DFT results

We ran r2SCAN+rVV10 on the reaction Si-O + H2S → Si-SH + H-O of one molecule with one Si-O bond in Si32P4O74 supercell representing PSG with Si/P = 8 (for one 1.62 Å Si–O bond chosen for its low-energy transition state, attacked Si coordinated by 4 O, leaving O by 2 Si, Si–O–Si angle 132°) (remark: this method missed its lab check on reaction energies; the glass is a bond-switching model) and found that its reaction free energy (25 °C, 1 bar of each gas) is 1.00 eV, its reaction free energy (400 °C, 1 bar of each gas) is 1.61 eV and its reaction free energy (900 °C, 1 bar of each gas) is 2.37 eV.
We ran r2SCAN+rVV10 on the reaction Al-O + HBr → Al-Br + H-O of one molecule with one Al-O bond in Al2SiO5 with an amorphous structure (one Al–O bond (2.09 Å, chosen for a low saddle-point energy), Al under attack 5-fold coordinated by O, leaving O shared by 1 Si and 2 Al at 92° and 132° to the bond) (remark: this method missed its lab check on reaction energies; a learned potential made the glass; the search is unsure in glasses with a metal) and found that its reaction free energy (25 °C, 1 bar of each gas) is 0.30 eV, its reaction free energy (400 °C, 1 bar of each gas) is 0.90 eV and its reaction free energy (900 °C, 1 bar of each gas) is 1.68 eV.
When the reaction Mg-O + HF → Mg-F + H-O of one molecule with one Mg-O bond in MgAl2O4 with an amorphous structure (for cleavage of one typical Mg–O bond of length 2.09 Å, Mg center bound to 4 O, departing O bound to 2 Al and 2 Mg, angles at O of 84°, 102° and 129° to the bond) is calculated with r2SCAN+rVV10 (remark: this method missed its lab check on reaction energies; a learned potential made the glass; other bonds change too; the search is unsure in glasses with a metal; the molecule falls apart with no barrier), the reaction free energy (25 °C, 1 bar of each gas) is -0.39 eV, the reaction free energy (400 °C, 1 bar of each gas) is 0.20 eV and the reaction free energy (900 °C, 1 bar of each gas) is 0.98 eV.
We ran r2SCAN+rVV10 on the reaction S-S + HCl → S-Cl + H-S of one molecule with one S-S bond in GeS2 with an amorphous structure (scissile homonuclear S–S bond of 2.05 Å, picked for low TS energy, attacked S bound to 1 S and 1 Ge, leaving S bound to 1 S and 1 Ge at an angle of 100° to the bond) (remark: this method missed its lab check on reaction energies; a learned potential made the glass; the attacked bond doesn't fully break) and found that its reaction free energy (25 °C, 1 bar of each gas) is 1.45 eV, its reaction free energy (400 °C, 1 bar of each gas) is 2.00 eV and its reaction free energy (900 °C, 1 bar of each gas) is 2.70 eV.